Computed values

The (11-20) surface of YZrHCl (space group R3m) (3.5 Å film) was studied in PBEsol, where its calculated band gap equals 0.00 eV.